Computed values

Task: estimate the ωB97M-V//ωB97X-D3(BJ) result for an intermediate of the gas-phase ligand exchange Ru(Me-amd)2(CO)2 + Si2H6 → RuH(Me-amd)(CO)2 + CH3NC(CH3)N(CH3)SiH2SiH3 (singlet, with both the old and the new bonds; Me-amd: N,N'-dimethylacetamidinate) (remark: not checked against measurements).
Answer: ΔH(298 K) relative to separated reactants -10.6 kJ mol⁻¹

Q: What does ωB97M-V//ωB97X-D3(BJ) give for the product complex of the gas-phase ligand exchange Mo(CH2CHCH2)Cp(CO)2 + BH3 → MoHCp(CO)2 + BH2CH2CHCH2 (multiplicity: singlet) (remark: not checked against measurements)?
A: The ΔH(298 K) relative to separated reactants is -80.0 kJ mol⁻¹.

Task: estimate the PBE0-D3(BJ)//ωB97X-D3(BJ) result for an intermediate complex in the ligand exchange AlF₃ + Al(CH₃)₂Cl → AlClF₂ + Al(CH₃)₂F in the gas phase (in the singlet state, with the new bonds and those yet to be cleaved) (remark: not checked against measurements).
Answer: ΔH(298 K) relative to separated reactants -175.9 kJ mol⁻¹

Task: estimate the ωB97M-V//ωB97X-D3(BJ) result for the reactant complex of the gas-phase oxidative addition Ru(tmm)(CO)2 + CH3CH2I → Ru(C2H5)(tmm)I(CO)2 (singlet; tmm: trimethylenemethane) (remark: not checked against measurements).
Answer: ΔH(298 K) relative to separated reactants -102.0 kJ mol⁻¹

Task: estimate the r2SCAN-D4//ωB97X-D3(BJ) result for an intermediate of the gas-phase ligand exchange TaI5 + Al(CH3)3 → Ta(CH3)I4 + Al(CH3)2I (singlet, with both the old and the new bonds) (remark: not checked against measurements).
Answer: ΔH(298 K) relative to separated reactants -47.9 kJ mol⁻¹

Q: What does PBE0-D3(BJ)//ωB97X-D3(BJ) give for the product complex of the gas-phase ligand exchange TiF4 + Al(N(CH3)2)3 → Ti(N(CH3)2)F3 + Al(N(CH3)2)2F (singlet) (remark: not checked against measurements)?
A: The ΔH(298 K) relative to separated reactants is -205.7 kJ mol⁻¹.

Q: What does PW6B95-D3(BJ)//ωB97X-D3(BJ) give for an intermediate of the gas-phase reaction RuO4 + Si(NH2)3 → RuO3 + Si(O)(NH2)3 (doublet, with both the old and the new bonds; second reactant: a molecular model of a K centre, which is a threefold Si with an unpaired electron; surface modeled: silicon nitride) (remark: not checked against measurements)?
A: The ΔH(298 K) relative to separated reactants is -393.3 kJ mol⁻¹.

Q: What does ωB97M-V//ωB97X-D3(BJ) give for the reactant complex of the gas-phase oxygen transfer PtCl2(CO) + N2O → PtOCl2(CO) + N2 (singlet) (remark: not checked against measurements; strong spin-orbit coupling is left out)?
A: The ΔH(298 K) relative to separated reactants is -71.3 kJ mol⁻¹.

Task: estimate the r2SCAN-D4//ωB97X-D3(BJ) result for the reactant complex of the gas-phase oxidative addition CoCp(CO) + CH3CH2I → Co(C2H5)CpI(CO) (2S+1 = 3) (remark: not checked against measurements).
Answer: ΔH(298 K) relative to separated reactants -34.7 kJ mol⁻¹

Task: estimate the PW6B95-D3(BJ)//ωB97X-D3(BJ) result for the product complex of the gas-phase reaction WF6 + Si(OH)(NH2)3 → W(OSi(NH2)3)F5 + HF (singlet; second reactant: a molecular model of a silanol on nitride; surface modeled: silicon nitride) (remark: not checked against measurements).
Answer: ΔH(298 K) relative to separated reactants -73.2 kJ mol⁻¹

Q: What does PW6B95-D3(BJ)//ωB97X-D3(BJ) give for an intermediate complex in the ligand exchange RhCl(CO)₂ + SiH₂Cl₂ → RhH(CO)₂ + SiHCl₃ in the gas phase (singlet spin state, its reacting bonds limited to the old rhodium–chlorine and the new rhodium–hydrogen) (remark: not checked against measurements)?
A: The ΔH(298 K) relative to separated reactants is -83.7 kJ mol⁻¹.

Q: What does PW6B95-D3(BJ)//ωB97X-D3(BJ) give for the product complex of the gas-phase silylation TiCpCl3 + SiH4 → Ti(SiH3)Cl3 + CpH (multiplicity: singlet) (remark: not checked against measurements)?
A: The ΔH(298 K) relative to separated reactants is 160.9 kJ mol⁻¹.

Task: estimate the ωB97M-V//ωB97X-D3(BJ) result for an intermediate of the gas-phase abstraction MoO2I2 + SiCl3 → MoO2I + SiCl3I (doublet, with both the old and the new bonds) (remark: not checked against measurements).
Answer: ΔH(298 K) relative to separated reactants -99.2 kJ mol⁻¹

Task: estimate the PW6B95-D3(BJ)//ωB97X-D3(BJ) result for an intermediate of the gas-phase ligand exchange Ni(CH2CHCH2)Cp + AlCl3 → Ni(CH2CHCH2)Cl + AlCpCl2 (in the singlet state, with the new bonds and those yet to be cleaved) (remark: not checked against measurements; spin-contaminated).
Answer: ΔH(298 K) relative to separated reactants -77.6 kJ mol⁻¹

Q: What does ωB97M-V//ωB97X-D3(BJ) give for the complex formed between Hf(CH₃CH₂NCH₃)₄ and SiH₃OH in the gas phase before they react to yield Hf(CH₃CH₂NCH₃)₃(OSiH₃) and CH₃CH₂NHCH₃ (singlet; second reactant: a molecular model of a lone silanol, in its smallest model; surface modeled: silica) (remark: not checked against measurements)?
A: The ΔH(298 K) relative to separated reactants is -66.2 kJ mol⁻¹.

Task: estimate the r2SCAN-D4//ωB97X-D3(BJ) result for an intermediate complex in the ligand exchange TaF₅ + AlH(CH₃)₂ → TaHF₄ + Al(CH₃)₂F in the gas phase (in the singlet state, with the new bonds and those yet to be cleaved) (remark: not checked against measurements).
Answer: ΔH(298 K) relative to separated reactants -140.9 kJ mol⁻¹